| crystal | symmetry | theory | hole mass (along b) [m_e] | hole mass (at 4° from the normal to the ab plane) [m_e] | hole mass (at 4° from a) [m_e] |
|---|---|---|---|---|---|
| RbTlTe5 | Cm | r²SCAN+rVV10 | 0.20 | 0.44 | 0.74 |